Calculated properties

monoclinic Sn6S2SeTe3 (C2/m), Po at the Te position (site 2 of 2), 1 of 9 replaced by r²SCAN (remark: doubtful: the cell's symmetry or starting geometry may have kept it from a lower structure) => substitution energy 0.35 eV
antifluorite Mg2Ge, Y at the Mg position, 1 of 32 replaced by GGA-PBEsol => substitution energy -0.42 eV
B4PAs2Sb (R3m), Si substituting for B (next to 4 As), 1 in 16 by r²SCAN => substitution energy 1.88 eV
trigonal ZrHf2SiC4 (P3m1), B at the Si position, 1 of 4 replaced by optB86b-vdW (remark: doubtful: it includes the strain energy of another functional's geometry) => substitution energy 2.02 eV
orthorhombic PbO2 (Pnma), Li at the Pb position, 1 of 8 replaced by GGA-PBEsol => substitution energy 3.80 eV
trigonal ordered Cs0.5Rb0.5ZnP (P-3m1), Ba at the Cs position, 1 of 4 replaced by r²SCAN => substitution energy -0.15 eV
monoclinic Cu2GeTe3 (Cc), Ga at the Ge position, 1 of 6 replaced by r²SCAN => substitution energy -1.06 eV
wolframite-type TaGaO4, Rh at the Ta position, 1 of 4 replaced by WC (remark: doubtful: it includes the strain energy of another functional's geometry) => substitution energy 8.97 eV
monoclinic Zn3Cd2Be2S7 (Cm), Cu at the Cd position (site 2 of 2), 1 of 6 replaced by vdW-DF2 (remark: doubtful: it includes the strain energy of another functional's geometry) => substitution energy 1.15 eV
Nb3Al2C (P4132), Re substituting for Nb, 1 in 12 by r²SCAN => substitution energy 1.07 eV
tetragonal Al2ZnSc3 (P4/mmm), Li at the Zn position, 1 of 4 replaced by HSE06 => substitution energy 0.73 eV
trigonal Si4CGe3 (P3m1), B at the C position, 1 of 4 replaced by PET-OMat-S (machine-learned potential) => substitution energy -1.06 eV
tetragonal SnFe2Ba3O9 (P4/mmm), Al at the Fe position, 1 of 4 replaced by r2SCAN+rVV10 (remark: doubtful: it includes the strain energy of another functional's geometry) => substitution energy -2.96 eV
monoclinic NbBiBa2O6 (C2/m), Sn at the Bi position, 1 of 4 replaced by PET-OMAD-S+D3(BJ) (machine-learned potential) => substitution energy -0.89 eV
tetragonal Co2NiS4 (I41/amd), Pd at the Ni position, 1 of 4 replaced by PET-OMat-S (machine-learned potential) => substitution energy 0.49 eV
triclinic CdPbSeTe (P1), Sn at the Pb position (next to 3 Se), 1 of 9 replaced by rVV10 => substitution energy 0.00 eV